First-principles data

wurtzite AlN (#186), S_N–Ge_Al pair, charge -1, spin 1/2, about Cs symmetry, nucleus: Al with 4 N at 1.86 to 1.91 Å, 3.18 Å from the atom with the most spin, mean of 2 alike by PBEsol on HSE06 geometries => quadrupole coupling constant CQ(²⁷Al) -3.15 MHz, net unpaired spin inside the atomic Voronoi polyhedron 0.007 electrons
alpha-Al2O3, Mg_Al–C_O pair, charge 0, spin 1/2, about C1 symmetry, nucleus: Al with 6 O at 1.83 to 1.98 Å, 2.88 Å from the atom with the most spin by HSE (remark: the sign means little, as η is near 1) => quadrupole coupling constant CQ(²⁷Al) 3.74 MHz, η 0.95
tetragonal GeO2, Al_Ge–Al_Ge pair, charge -1, spin 1/2, about Cs symmetry, nucleus: Al with 6 O at 1.84 to 2.01 Å, part of the defect, 2.01 Å from the atom with the most spin by DD-PBE0 on HSE06 geometries => quadrupole coupling constant CQ(²⁷Al) -4.72 MHz, net unpaired spin inside the atomic Voronoi polyhedron -0.007 electrons
Si2N2O (Cmc21), Al on Si's site next to F on O's site, charge -1, spin 1/2, about C1 symmetry, nucleus: Al with 3 N at 1.83 to 1.87 Å and 1 F at 1.84 Å, part of the defect, 2.86 Å from the atom with the most spin by PBEsol on HSE06 geometries (remark: this charge is never the stable one) => quadrupole coupling constant CQ(²⁷Al) 9.08 MHz, net unpaired spin inside the atomic Voronoi polyhedron 0.123 electrons